Calculated properties

Q: What does r2SCAN on r2SCAN+rVV10 geometries give for intact adsorbed N2O on Mo(110)-(2×1) with 0.5 ML of O in threefold hollow sites (adsorbed at an areal density of 0.89/nm²) (remark: at best metastable, as a reacted form is lower)?
A: The work function with the adsorbate is 5.55 eV.

Q: What does r2SCAN on r2SCAN+rVV10 geometries give for adsorbed atomic Br on bare CoSi2(111), ending in a Si-Co-Si trilayer (coverage 0.91 per nm²)?
A: The work function with the adsorbate is 5.14 eV.

Q: What does r2SCAN on r2SCAN+rVV10 geometries give for reacted HBr (split into Br (on W) and H (on W)) on W(110) (clean surface) (adsorbed at an areal density of 0.88/nm²) (remark: other products may be lower)?
A: The work function with the adsorbate is 4.69 eV.

Task: estimate the r2SCAN on r2SCAN+rVV10 geometries result for intact adsorbed MoCl5 on (111) surface of TiN with a full oxygen overlayer where the next nitrogen layer would lie and hydrogen on every third oxygen atom (adsorbed at an areal density of 1.08/nm²) (remark: an idealized termination; may be in another magnetic state; a bond of the surface opens).
Answer: work function with the adsorbate 5.81 eV